Calculated properties

Within MACE-MPA-0 (machine-learned potential), Cu4Pd in I4/m (uniaxial [001] strain of +1.5%) is found to have a strain energy per atom of 0.644 meV per atom and a uniaxial stress (+ tensile, − compressive) of 1.107 GPa. AlLi2Se4Tl in I-4 ((001) in-plane biaxial strain of -1%) was studied in PET-OMAD-S (machine-learned potential), where its strain energy per atom equals 0.528 meV per atom and its half-trace of the in-plane stress tensor (compression negative) equals -0.350 GPa. Within LDA, PtS3Se3Sn2 in P3m1 (uniaxial [0001] strain of +2.4%) (remark: doubtful: it relaxed to a cell whose proportions differ from the given one's by over 8%) is found to have a strain energy per atom of 1.166 meV per atom and a uniaxial stress (+ tensile, − compressive) of 0.703 GPa. Within BLYP+D3(BJ), Bi2CaO6 in P-31m (+1% (0001) biaxial strain, out-of-plane dimension fixed) (remark: doubtful: it relaxed to a cell whose proportions differ from the given one's by over 8%) is found to have a strain energy per atom of 2.407 meV per atom and a half-trace of the in-plane stress tensor (compression negative) of 2.469 GPa.